Formula	Space group	Case	Functional	Remark	Surface energy [J/m2]
orthorhombic ZrTe₅	No. 63	(041) surface	r2SCAN+rVV10	-	0.23
orthorhombic BaZn₂As₂	-	(101) surface	r2SCAN meta-GGA	may be polar	0.71
Hg8Cd3VTe12	P1	(111) surface	r2SCAN+rVV10	-	0.34
cubic La₅Ru₃Ga₂	No. 199	(210) surface	r2SCAN meta-GGA	perhaps lowered by a distortion	1.05
rhombohedral Bi₁₅Sc₁₆TaS₄₈	No. 146	(11-23) surface	r2SCAN meta-GGA	-	0.56
monoclinic Ba₂MnO₃	No. 15	(10-1) surface	r2SCAN meta-GGA	-	0.64
rhombohedral CdInSbTe	No. 160	(11-20) surface	r2SCAN meta-GGA	-	0.35
orthorhombic SrSn₂O₃	No. 62	(010) surface	r2SCAN meta-GGA	-	0.36
TbNi4Si	Cmmm	(110) surface, no spin	r2SCAN meta-GGA	-	1.97
hexagonal Na₃Sc₂Pb₃	No. 193	(10-11) surface	r2SCAN meta-GGA	-	0.62
tetragonal PdSe	No. 135	(210) surface	r2SCAN meta-GGA	-	0.72
tetragonal Pa₂Mo	No. 139	(103) surface	r2SCAN meta-GGA	-	1.64